Computed values

hexagonal Y$_{2}$Tc$_{3}$Ru(0001) slab [P6$_{3}$/mmc] / r²SCAN / surface energy: 1.91 J/m²